crystal  space group  system  functional  remark  result
AuAgCd2  Fm-3m  on the lattice of AuAgZn2  optB88-vdW  -  frequency of the lowest Γ-point optical mode (negative values denote imaginary frequencies) 131.8 cm⁻¹
GeS₂  No. 72  in the SiS₂ lattice  LDA  doubtful: it relaxed to a cell whose proportions differ from the given one's by over 8%  frequency of the lowest Γ-point optical mode (negative values denote imaginary frequencies) 77.08 cm⁻¹
HfMgAs₂  No. 122  -  PBE  -  frequency of the lowest Γ-point optical mode (negative values denote imaginary frequencies) 59.40 cm⁻¹
MoW₂Si₆  No. 21  ε_biax = +2.4% in the (100) plane, all other strains zero  PBEsol  -  frequency of the lowest Γ-point optical mode (negative values denote imaginary frequencies) 141.2 cm⁻¹
TiSnPb₂O₆  No. 38  -  PBEsol  -  frequency of the lowest Γ-point optical mode (negative values denote imaginary frequencies) -48.73 cm⁻¹
Mo₂SSe₂Te  No. 156  ε_biax = +1% in the (0001) plane  MACE-MPA-0+D3(BJ) (machine-learned potential)  -  frequency of the lowest Γ-point optical mode (negative values denote imaginary frequencies) 17.94 cm⁻¹
CuPt-ordered GaAlAs2  R3m  -1.5% uniaxial strain along [0001]  GFN1-xTB (tight binding)  -  frequency of the lowest Γ-point optical mode (negative values denote imaginary frequencies) 41.61 cm⁻¹
Ru2NiSi6  Immm  -  SevenNet-l3i5 (machine-learned potential)  -  frequency of the lowest Γ-point optical mode (negative values denote imaginary frequencies) 94.51 cm⁻¹
Cd₃AgPt₃Co  No. 99  -  PET-OMat-S (machine-learned potential)  -  frequency of the lowest Γ-point optical mode (negative values denote imaginary frequencies) 63.06 cm⁻¹
wurtzite InSb  P63mc  +0.5% biaxial strain in the (11-20) plane  MACE-MPA-0 (machine-learned potential)  -  frequency of the lowest Γ-point optical mode (negative values denote imaginary frequencies) 35.49 cm⁻¹
ordered GaTe₀.₅Se₀.₅  No. 160  -  LDA  -  frequency of the lowest Γ-point optical mode (negative values denote imaginary frequencies) 50.62 cm⁻¹
ordered SnS₀.₅Se₀.₅  -  2D sheet, in the Pb₂SSe lattice  PBE  -  frequency of the lowest Γ-point optical mode (negative values denote imaginary frequencies) 43.45 cm⁻¹
4H-Ge  -  ε_biax = -4.5% in the (0001) plane, all other strains zero  PBE  -  frequency of the lowest Γ-point optical mode (negative values denote imaginary frequencies) 45.41 cm⁻¹
ordered In₀.₇₅Ga₀.₂₅Sb  No. 215  -  PBEsol  -  frequency of the lowest Γ-point optical mode (negative values denote imaginary frequencies) 37.39 cm⁻¹
InNaK₂As₂  No. 72  in the K₂NaGaAs₂ lattice  PBE  -  frequency of the lowest Γ-point optical mode (negative values denote imaginary frequencies) 71.16 cm⁻¹
GaN  -  uniaxially strained by +1% along [112̄0]  GFN1-xTB (tight binding)  -  frequency of the lowest Γ-point optical mode (negative values denote imaginary frequencies) 96.80 cm⁻¹
TiWO5  Amm2  -  PBE  -  frequency of the lowest Γ-point optical mode (negative values denote imaginary frequencies) -368.6 cm⁻¹
ThRu2  Fd-3m  +2% biaxial strain in the (001) plane, other dimensions held  CHGNet 0.3.0 (machine-learned potential)  -  frequency of the lowest Γ-point optical mode (negative values denote imaginary frequencies) -82.12 cm⁻¹
GaY₃P₄  No. 221  -  PET-MAD-S 1.6 (machine-learned potential)  -  frequency of the lowest Γ-point optical mode (negative values denote imaginary frequencies) -116.7 cm⁻¹
SbB₅P₆  No. 8  -  PET-OMAD-S (machine-learned potential)  -  frequency of the lowest Γ-point optical mode (negative values denote imaginary frequencies) 71.80 cm⁻¹
AlBaSi  No. 187  ε_biax = -1% in the (0001) plane  AM05  -  frequency of the lowest Γ-point optical mode (negative values denote imaginary frequencies) 108.0 cm⁻¹
BiSbS3  -  sheet, on the lattice of BiSbSe3  WC  -  frequency of the lowest Γ-point optical mode (negative values denote imaginary frequencies) 50.05 cm⁻¹
NbFeO₄  No. 65  -  MACE-MPA-0 (machine-learned potential)  not the ground state  frequency of the lowest Γ-point optical mode (negative values denote imaginary frequencies) -105.0 cm⁻¹
Al₂ScN₃  No. 186  in the GaAl₂N₃ lattice  PBEsol  -  frequency of the lowest Γ-point optical mode (negative values denote imaginary frequencies) 59.75 cm⁻¹; mean electronic dielectric constant ε∞ 5.517; polarization-averaged long-wavelength refractive index 2.349; optical birefringence (extraordinary minus ordinary) -0.014